PBEsol gives Cd5ZnSSe5 [P3m1] (-3% biaxial strain parallel to (0001)) a volume per atom of 25.6 Å³/atom.
GFN1-xTB (tight binding) gives Pb2Te3 [C2/c] (remark: doubtful: it relaxed to a cell whose proportions differ from the given one's by over 8%) a shear modulus (VRH average) of 31.76 GPa, an E_VRH of 85.64 GPa, a Poisson's ratio (Hill) of 0.348, an aggregate compressional wave velocity VP of 3.892 km/s, a transverse acoustic velocity vT in polycrystalline form of 1.879 km/s and a θD from the mean sound velocity of 203.7 K.
optB88-vdW predicts that Co4PtFe [Pmm2] has a D(E) averaged from about 0.2 eV below to about 0.2 eV above EF of 1.015 states/eV per atom, a spin polarisation near the Fermi level of -62.46 % and a maximum site-projected spin moment of 2.600 μB.
rev-vdW-DF2 predicts that SNF3 [Pnma] (at 2 gigapascals) has a harmonic average of the effective mass of holes over crystal directions of 2.395 mₑ.
r2SCAN predicts that YCoNi3Sn6 [Cm] (-1% biaxial strain parallel to (001)) has a lattice constant a of 9.259 Å, a cell length b of 9.379 Å, a unit-cell edge length c of 6.709 Å, a ρ of 8.170 g/cc, an average nearest-neighbor distance ⟨dNN⟩ of 2.559 Å and a shortest Y–neighbor distance in the first coordination shell of 3.147 Å.
PBEsol predicts that Nb3MoCo3Al [P-6m2] has a volume per atom of 14.2 Å³/atom.
PET-OMAD-S (machine-learned potential) predicts that SnZnSeTe [Cc] has a shear modulus (VRH average) of 15.52 GPa, an E_VRH of 40.24 GPa, a Poisson's ratio (Hill) of 0.296, an aggregate compressional wave velocity VP of 2.986 km/s, a transverse acoustic velocity vT in polycrystalline form of 1.606 km/s and a θD from the mean sound velocity of 178.0 K.
PBEsol predicts that Hg2Mg5S4Se3 [R3m] has a formation enthalpy of -0.98 eV atom⁻¹.
r2SCAN gives Ti3Pd2Ni2P4 [Pm] an average distance from the Ti site to its first coordination shell of 2.819 Å.
HSE12+SOC predicts that Fr3RbCu4 [Pmmm] has a calculated bandgap energy of 0.00 eV.
HSE06 predicts that Ca3HfTiO7 [I4mm] (at 8 gigapascals) has a calculated bandgap energy of 3.36 eV.
PBEsol predicts that LiSb3O4F2 [Amm2] (remark: doubtful: two programs disagree under PBEsol) has a harmonic average of the effective mass of holes over crystal directions of 2.279 mₑ.